According to HSE06+D3(BJ), ScLa3I4Br4 (space group No. 8) has a density of states within about 0.4 eV of the Fermi level of 0.453 states/eV per atom and an energy of mixing from ScIBr and LaIBr in the P21/m structure of 9.790 meV/atom. At the DFT-PBEsol level, a neutral vacant cobalt site (next to 6 Co, 1 Mo and 5 W) in Co3MoW2 (space group No. 25) (36-atom cell) shows a density of states within about 0.4 eV of the Fermi level of 1.158 states/eV per atom. According to rMGGAC, Pb6Pt2SrBa (space group No. 38) has a density of states within about 0.4 eV of the Fermi level of 0.378 states/eV per atom. At the DFT-r2SCAN level, silver replacing magnesium in InPd3Mg4 (space group No. 123) (1 in 16) shows a density of states within about 0.4 eV of the Fermi level of 0.314 states/eV per atom. At the SG4 level, Pd3Ir2 (space group No. 166) shows a density of states within about 0.4 eV of the Fermi level of 1.284 states/eV per atom. At the DFT-HSE06 level, a neutral Cu vacancy (next to 8 Cu and 6 Zn) in Cu4Zn3 (space group I4/mmm) (35-atom cell) shows a density of states within about 0.4 eV of the Fermi level of 0.230 states/eV per atom. According to DFT-r2SCAN, Ru substituting for In in AuIn2 (space group Fm-3m) (6.25% Ru) has a density of states within about 0.4 eV of the Fermi level of 0.431 states/eV per atom. According to DFT (LDA), lacunar spinel GaV4Se8 (space group No. 216) has a density of states within about 0.4 eV of the Fermi level of 0.681 states/eV per atom, a spin polarisation near the Fermi level of 1.60 % and a largest spin moment on one atom of 0.135 μB. At the HISS level, a neutral lanthanum-on-iridium antisite defect in ZnIrLa (space group No. 62) (24-atom cell) shows a density of states within about 0.4 eV of the Fermi level of 0.448 states/eV per atom. According to DFT-r2SCAN, vanadium replacing chromium in IrCrTi2 (space group No. 225) (12.5% V) has a density of states within about 0.4 eV of the Fermi level of 0.620 states/eV per atom, a spin polarisation near the Fermi level of -72.95 %, a net spin moment of the cell of 7.659 μB and a largest spin moment on one atom of 2.179 μB. According to r2SCAN+SOC, IrMoV14 (space group No. 123) has a density of states within about 0.4 eV of the Fermi level of 1.283 states/eV per atom. At the v2-sregTM level, Pt3Mo8W (space group No. 10) shows a density of states within about 0.4 eV of the Fermi level of 0.844 states/eV per atom. At the EV93 level, cadmium replacing indium in InAu2 (space group No. 36) (1 in 12) shows a density of states within about 0.4 eV of the Fermi level of 0.295 states/eV per atom. At the r2SCAN+rVV10 level, SnPtNb14 (space group No. 65) shows a density of states within about 0.4 eV of the Fermi level of 0.973 states/eV per atom. At the DFT-PBEsol level, a neutral Co-on-Mn antisite in MnRuCoGa (space group F-43m) (32-atom cell) shows a density of states within about 0.4 eV of the Fermi level of 0.849 states/eV per atom, a spin polarisation near the Fermi level of 51.81 %, a net spin moment of the cell of 23.99 μB and a largest spin moment on one atom of 2.602 μB. According to HSE12s, a neutral vacant gold site in AuY4AsSe2 (space group No. 10) (32-atom cell) has a density of states within about 0.4 eV of the Fermi level of 0.449 states/eV per atom. At the r2SCAN+SOC level, Al substituting for Mo in NbMoSi2C4 (space group P3m1) (1 in 4) shows a density of states within about 0.4 eV of the Fermi level of 0.399 states/eV per atom. At the DFT-HSE06 level, Sr2AlInBi4 (space group Pmma) shows a density of states within about 0.4 eV of the Fermi level of 0.389 states/eV per atom. According to DFT-PBEsol, CuAgYCa (space group No. 216) has a density of states within about 0.4 eV of the Fermi level of 0.691 states/eV per atom. At the r2SCAN+SOC level, In2Ba4O (space group No. 11) shows a density of states within about 0.4 eV of the Fermi level of 0.720 states/eV per atom. At the DFT-PBEsol level, hafnium replacing yttrium (14-fold site) in Ir3Y5 (space group No. 193) (1 in 20) shows a density of states within about 0.4 eV of the Fermi level of 0.725 states/eV per atom. At the DFT-PBEsol level, a neutral vacant molybdenum site in MoWGe2Si2 (space group No. 38) (36-atom cell) shows a density of states within about 0.4 eV of the Fermi level of 0.169 states/eV per atom. At the HISS level, Fe substituting for Ni in Ti2NiB2 (space group P4/mbm) (1 in 8) shows a density of states within about 0.4 eV of the Fermi level of 0.299 states/eV per atom. According to DFT-HSE06, a neutral vacant platinum site (site 1 of 4) in CuPt2 (space group No. 156) (36-atom cell) has a density of states within about 0.4 eV of the Fermi level of 0.521 states/eV per atom. At the DFT-r2SCAN level, a neutral vacant yttrium site in In2Y6NO (space group No. 225) (40-atom cell) shows a density of states within about 0.4 eV of the Fermi level of 0.476 states/eV per atom. According to r2SCAN+rVV10, tungsten replacing niobium in NiCo4Nb (space group No. 216) (1 in 4) has a density of states within about 0.4 eV of the Fermi level of 1.036 states/eV per atom, a spin polarisation near the Fermi level of -55.87 %, a net spin moment of the cell of 24.5 μB and a largest spin moment on one atom of 1.771 μB. At the DFT-r2SCAN level, a neutral Se interstitial in Pd2AsSe (space group P21/c) (32-atom cell) shows a density of states within about 0.4 eV of the Fermi level of 0.440 states/eV per atom. At the SOGGA level, scandium at a substitutional site in bcc Au (1 in 32) shows a density of states within about 0.4 eV of the Fermi level of 0.278 states/eV per atom. At the DFT-PBEsol level, Ni2Co3Ru2 (space group No. 160) shows a density of states within about 0.4 eV of the Fermi level of 1.443 states/eV per atom, a spin polarisation near the Fermi level of -24.78 % and a largest spin moment on one atom of 1.413 μB. At the DFT-HSE06 level, neutral interstitial hydrogen in CrV6Ge (space group No. 200) (32-atom cell) shows a density of states within about 0.4 eV of the Fermi level of 0.578 states/eV per atom. At the rMS-RPBEl level, Al2Nb2Ti3C3 (space group No. 166) shows a density of states within about 0.4 eV of the Fermi level of 0.342 states/eV per atom. According to TM, a neutral Sr vacancy in Sr2CoCuP2 (space group P-6m2) (24-atom cell) has a density of states within about 0.4 eV of the Fermi level of 0.491 states/eV per atom, a spin polarisation near the Fermi level of -31.64 % and a largest spin moment on one atom of 1.412 μB.